BaSrLi in I4mm; hybrid DFT (HSE06) (remark: without LO-TO splitting); top zone-centre optical mode: 215 cm^-1
Cd4SSe2Te in P-4m2; DFT-LDA (remark: without LO-TO splitting); top zone-centre optical mode: 261 cm^-1
Hg3CdSeTe3 in R3m; DFT (r2SCAN) (remark: without LO-TO splitting); top zone-centre optical mode: 165 cm^-1
Zn2Cd4SeTe5 in P3m1, +3% biaxial strain in the (0001) plane, other dimensions held; CHGNet 0.3.0 (machine-learned potential) (remark: without LO-TO splitting); top zone-centre optical mode: 153 cm^-1
YClBr2 in C2/m, +2.25% biaxial strain in the (001) plane; r²SCAN+D3(BJ) (remark: without LO-TO splitting); top zone-centre optical mode: 258 cm^-1
Ta2AlLuO8 in Imm2; DFT (PBEsol) (remark: without LO-TO splitting); top zone-centre optical mode: 849 cm^-1
Au2HfMg in Fm-3m; DFT (PBEsol) (remark: without LO-TO splitting); top zone-centre optical mode: 244 cm^-1
ε-titanium monoxide, -0.8% biaxial strain in the (10-10) plane; GFN1-xTB (tight binding) (remark: without LO-TO splitting); top zone-centre optical mode: 483 cm^-1
MoSi2-type ZnTi2 in I4/mmm; HISS (remark: without LO-TO splitting); top zone-centre optical mode: 327 cm^-1
PdRb2H6 in Fm-3m, at 3 GPa; PBEsol+D3(BJ) (remark: without LO-TO splitting); top zone-centre optical mode: 1984 cm^-1
Al8N5P3 in P3m1; DFT (PBEsol) (remark: without LO-TO splitting); top zone-centre optical mode: 775 cm^-1
NbGe2 in I4/mmm; DFT-LDA (remark: without LO-TO splitting); top zone-centre optical mode: 222 cm^-1
IrWO4 in I41md; DFT (PBEsol) (remark: without LO-TO splitting); top zone-centre optical mode: 737 cm^-1
Sb2O2Se in I4/mmm; BEEF-vdW (remark: without LO-TO splitting); top zone-centre optical mode: 397 cm^-1
Z phase (CrNbN), +2% uniaxial strain along [001], other dimensions held; hybrid DFT (HSE06) (remark: without LO-TO splitting); top zone-centre optical mode: 588 cm^-1
Nb8Ag in I4/mmm, -1% biaxial strain in the (001) plane; DFT (PBEsol) (remark: without LO-TO splitting); top zone-centre optical mode: 232 cm^-1